DFT results

1. c-BN, magnesium-magnesium pair (MgB–MgB), charge 0, spin 1, about C2v symmetry, nucleus: N with 3 B at 1.50 to 1.51 Å and 1 Mg at 1.81 Å, 3.05 Å from the atom with the most spin, mean of 4 alike: PBEsol on HSE06 geometries (remark: probably depends on the cell's size; a mean over unlike nuclei or directions) isotropic ¹⁴N hyperfine coupling a 0.85 MHz, axial ¹⁴N hyperfine coupling b (A∥ = a + 2b) 1.79 MHz, quadrupole coupling eQVzz/h of ¹⁴N -2.56 MHz, net spin on the atom (in its Voronoi cell) 0.068 electrons